Computed values

At the r2SCAN level, Ca4PtZn (space group C2/c) shows a 5d-projected electron count per Pt site in the occupied bands of 9.5, an occupied Pt 5d band centre relative to EF of -3.22 eV, a 3d-projected electron count per Zn site in the occupied bands of 10 and an occupied Zn 3d band centre relative to EF of -7.28 eV.